Calculated properties

Task: estimate the r2SCAN result for BrCs$_{3}$F$_{2}$ (P$\bar{3}$m1, no. 164) ((10$\bar{1}$0)-plane biaxial strain: -4.5%).
Answer: static dielectric constant κ 7.4

Q: What does PBEsol give for the Ca-Hf-Au compound CaHfAu$_{2}$ (P4/mmm, no. 123)?
A: The enthalpy of formation is -0.60 eV/atom.

Q: What does r2SCAN+D3(BJ) give for InGaS3 (Cmc21) (-1.5% biaxial strain in the (010) plane) (remark: without LO-TO splitting)?
A: The ω$_{max}$(Γ) is 406 1/cm.

Task: estimate the PET-OMAD-S (machine-learned potential) result for the Li-Hf-Zn-In compound Li$_{2}$HfZnIn$_{2}$ (I4mm, no. 107).
Answer: isotropic aggregate V$_{S}$ 2.005 km s⁻¹ and θ$_{D}$ from the mean sound velocity 254.8 K

Task: estimate the HSE06 result for the Ag-Pt compound AgPt (P4/nmm, no. 129).
Answer: volume per atom 16.2 Å3/atom

Q: What does LDA give for HfPdNiCu (Pmmm)?
A: The enthalpy of formation is -0.39 eV/atom.

Q: What does PBEsol give for Ta5Pt3 (Cmmm)?
A: The lowest zone-centre optic mode frequency (negative when imaginary) is 62.52 1/cm, the e-ph coupling constant is 0.741 and the electron mean free path λ (300 K) is 2.913 nm.

Q: What does PBEsol on HSE06 bands+SOC give for Al$_{3}$AsP$_{2}$ (I$\bar{4}$m2, no. 119) ((001)-plane biaxial strain: +2%)?
A: The orientation-averaged electron mobility at 300 K is 594.6 cm² V⁻¹ s⁻¹, the directionally averaged electron mobility in the plane of the applied strain at T = 300 K is 748.5 cm² V⁻¹ s⁻¹, the out-of-plane electron mobility at 300 K under in-plane strain is 286.9 cm² V⁻¹ s⁻¹, the directionally averaged hole mobility at 300 K is 251.2 cm² V⁻¹ s⁻¹, the in-plane averaged hole mobility μ$_{h}$ (strained plane, T = 300 K) is 218.5 cm² V⁻¹ s⁻¹ and the hole mobility μ$_{h}$ normal to the plane of strain at 300 K is 316.5 cm² V⁻¹ s⁻¹.